Simulation summary

Q: What does HSE06-D3(BJ)//r2SCAN+rVV10 give for the reaction Hf(NMe2)* + F* + HNMe2(g) → Hf(NMe2)2* + HF(g) at the added Hf atom (originally bonded to 6 F) on HfF4(100) with one added HfF4 unit (1.52 nm² supercell) (remark: not checked against measurements)?
A: The reaction energy of the ligand's uptake is 1.05 eV.

Q: What does LDA give for a bilayer of H-MoSeTe (Se-Mo-Te from the bottom) sliding from AbA BcB to AbA CaC stacking (registry given bottom first, anions in caps) (remark: not checked against measurements)?
A: The lattice constant (fixed at the lone layer's) is 3.355 Å, the change in the electrostatic potential step (vacuum above minus below) is 141.7 mV, the switchable 2D polarization (half the magnitude of the change in the vertical dipole per area) is 0.627 pC/m, the sliding barrier (out of AbA BcB stacking) is 29.39 meV per unit cell, the sliding barrier per area (out of AbA BcB stacking) is 3.015 meV/Å² and the sliding barrier (out of AbA CaC stacking) is 17.16 meV per unit cell.

Q: What does r2SCAN give for an O atom (bonded to 2 Ga and 1 Zn at 1.83 to 1.96 Å) in amorphous In-Ga-Zn-O (In:Ga:Zn = 1:4:1) (quenched, defect-free, sample ID 3) (remark: such values missed their lab check; a learned potential made the glass)?
A: The quadrupole coupling C_Q of ¹⁷O is 5.45 MHz and the field-gradient asymmetry η is 0.40.

Task: estimate the harmonic transition-state theory on r2SCAN+rVV10//rev-vdW-DF2 result for the reaction MoCp(CO)2(NO)* + O* → MoCp(CO)(NO)* + CO2* on Mo(110) precovered with 4.6 O per nm² (supercell area of 1.75 nm²) (remark: the same calculation in rev-vdW-DF2 missed its lab check on clean surfaces' barriers; the barrier may be too high, as the path starts above the reactants' lowest state; may be too fast, as any rise to the separated fragments isn't counted).
Answer: log10 of the forward rate constant in s⁻¹ (200 °C, per site at unit coverages) -21.5, log10 of the forward rate constant in s⁻¹ (300 °C, per site at unit coverages) -15.4 and log10 of the forward rate constant in s⁻¹ (400 °C, per site at unit coverages) -11.2